DFT results

## isolated neutral Ar–Kr diatomic system, spin-polarized (unrestricted), lowest state found
scalar-relativistic r2SCAN results
net number of unpaired spins (0.2 Å apart): 0.00
net number of unpaired spins (0.25 Å apart): 0.00
net number of unpaired spins (0.3 Å apart): 0.00
net number of unpaired spins (0.35 Å apart): 0.00
net number of unpaired spins (0.4 Å apart): 0.00
net number of unpaired spins (0.45 Å apart): 2